[LC-ωPBE-D3(BJ)/SMD//B3LYP-D4] cleavage of the Si-O bond in the hydrogen silsesquioxane model cluster SiH(OSiH₃)₂-OSiH₃ by aqueous OH⁻, microsolvated by 3 extra waters, 1 mol/L etchant, associative route (remark: this method missed its lab check): relative Gibbs energy of the pre-reactive complex (25 °C, separated reactants as zero) = 43.9 kJ/mol, Gibbs free energy of the first transition state (Si-O bond formation and H transfer) relative to the separated reactants at 25 °C = 46.0 kJ/mol, free energy ΔG of the reaction intermediate referenced to infinitely separated reactants (adduct, 25 °C) = 8.4 kJ/mol, G(TS2) − G(separated reactants) for the Si–O bond-breaking step at 25 °C = 36.6 kJ/mol, G(product complex) − G(separated reactants) at 25 °C = -6.2 kJ/mol
[DFT (r2SCAN)] amorphous oxide of Ga and Zn in the atomic ratio 1:5, Ga atom (neighbours O at 1.82, 1.83, 1.88 and 1.91 Å; nearest metal Zn at 2.75 Å; 4.31 Å from the defect) at an O vacancy holding one H (charge 0; as H on metal; the missing O was bonded to 2 Ga and 1 Zn; nearest metals Ga at 1.9 Å, Ga at 2.0 Å, Ga at 2.5 Å, Zn at 2.5 Å and Zn at 3.1 Å) (remark: not checked against measurements; a learned potential made the glass; this method's Ga and In couplings were 30 to 70% too small in two measured radicals; the isotropic part lacks core polarization; this form is never the stable one in HSE06): isotropic hyperfine parameter for ⁶⁹Ga = -26.9 MHz, ⁶⁹Ga principal hyperfine coupling (smallest in magnitude) = -26.7 MHz, intermediate-magnitude principal value of the ⁶⁹Ga hyperfine tensor = -26.9 MHz, ⁶⁹Ga hyperfine coupling Azz (largest-magnitude principal value) = -27.2 MHz
[hybrid DFT (HSE06)] alpha-Al2O3 in R-3c, interstitial Cl (remark: this charge state isn't settled): dNN(Cl–O) at q = +5 = 1.50 Å, dNN(Cl–O) at q = +3 = 1.74 Å
[r²SCAN+rVV10] free-standing HfO₂ slab (parent phase: tetragonal P42/nmc, orientation: (110), cation layers: 6), hkl for a 3.6 × 3.6 × 5.2 Å cell, 2×1 in-plane cell, bare, symmetry enforced (remark: the same calculation in HSE06 missed its lab check; keeps its phase only while its symmetry is held; the k-mesh can miss a band edge): IE from the bulk valence band edge (two-face mean) = 8.30 eV